Computed values

[r²SCAN] ZrRh2Cu in Fm-3m, cubic, substitutional Li impurity at the Cu site (Li_{Cu}), 1 out of 8: D(E) averaged from about 0.4 eV below to about 0.4 eV above E_F = 0.624 states/eV per atom
[GGA-PBEsol] ScZrTi2P2 in I4mm, tetragonal, substitutional Cl impurity at the P site (Cl_{P}) (next to 4 Sc, 4 Ti and 1 Zr), 1 out of 10: D(E) averaged from about 0.4 eV below to about 0.4 eV above E_F = 0.655 states/eV per atom
[SOGGA] Pd2Cu3Ga8 in Cmmm, orthorhombic: D(E) averaged from about 0.4 eV below to about 0.4 eV above E_F = 0.318 states/eV per atom
[HSE] Ta4V9 in R-3m, rhombohedral, substitutional Mn impurity at the vanadium site (Mn_{V}) (6-fold site), 1 out of 36 (remark: doubtful: the cell isn't fully relaxed): D(E) averaged from about 0.4 eV below to about 0.4 eV above E_F = 0.710 states/eV per atom
[r²SCAN] MnCo3Ni4Al8 in I4/mmm, tetragonal: D(E) averaged from about 0.4 eV below to about 0.4 eV above E_F = 0.381 states/eV per atom, spin polarisation of the electronic states near the Fermi level = -3.02 %, max. atomic spin moment m_s = 3.373 Bohr magnetons
[r²SCAN+rVV10] ZrTiTe4 in P2/m, Sc substituting for Zr, 1 in 4: D(E) averaged from about 0.4 eV below to about 0.4 eV above E_F = 0.295 states/eV per atom
[GGA-PBEsol] YPdZn4 in F-43m, Hf substituting for Y, 1 in 4 (remark: doubtful: the cells may differ in a second way, such as a distortion that only some of them made, so their differences needn't come from the stated change): D(E) averaged from about 0.4 eV below to about 0.4 eV above E_F = 0.581 states/eV per atom
[HSE] Ti3Nb13 in Amm2, orthorhombic, substitutional Sc impurity at the Nb site (Sc_{Nb}) (site 3 of 7), 1 out of 26 (remark: doubtful: the cells may differ in a second way, such as a distortion that only some of them made, so their differences needn't come from the stated change): D(E) averaged from about 0.4 eV below to about 0.4 eV above E_F = 1.040 states/eV per atom
[GGA-PBEsol] Fe3H4O2F8 in C2/m, monoclinic (remark: not the ground state): D(E) averaged from about 0.4 eV below to about 0.4 eV above E_F = 0.412 states/eV per atom, spin polarisation of the electronic states near the Fermi level = -96.91 %, max. atomic spin moment m_s = 3.918 Bohr magnetons
[r²SCAN+SOC] La2Pt6PdB in R-3m, rhombohedral, substitutional Ga impurity at the Pt site (Ga_{Pt}), 1 out of 24: D(E) averaged from about 0.4 eV below to about 0.4 eV above E_F = 0.449 states/eV per atom
[GGA-PBEsol] Zr2TiMnS6 in R3, rhombohedral, neutral Mn on the Zr site (Mn_{Zr}) (site 1 of 2), calculated in a cell of 30 atoms: D(E) averaged from about 0.4 eV below to about 0.4 eV above E_F = 0.507 states/eV per atom, spin polarisation of the electronic states near the Fermi level = -16.33 %, M_tot per cell = 15.7 Bohr magnetons, max. atomic spin moment m_s = 3.766 Bohr magnetons
[LDA] MoVS3Se in Pmm2: D(E) averaged from about 0.4 eV below to about 0.4 eV above E_F = 0.559 states/eV per atom
[HSE12s] VAu in P4/nmm, neutral O interstitial, 32-atom cell: D(E) averaged from about 0.4 eV below to about 0.4 eV above E_F = 0.551 states/eV per atom
[HSE12] D03 Cu3Al, substitutional Ga impurity at the Al site (Ga_{Al}), 1 out of 8: D(E) averaged from about 0.4 eV below to about 0.4 eV above E_F = 0.213 states/eV per atom
[r²SCAN+SOC] Ti2PdAl8 in P4/mmm, Mg substituting for Ti, 1 in 8: D(E) averaged from about 0.4 eV below to about 0.4 eV above E_F = 0.427 states/eV per atom
[r²SCAN] MnCoZn2 in P4mm, tetragonal, substitutional Cu impurity at the Zn site (Cu_{Zn}) (next to 4 Co and 8 Zn), 1 out of 16: D(E) averaged from about 0.4 eV below to about 0.4 eV above E_F = 0.516 states/eV per atom, spin polarisation of the electronic states near the Fermi level = -26.36 %, M_tot per cell = 10.03 Bohr magnetons, max. atomic spin moment m_s = 3.836 Bohr magnetons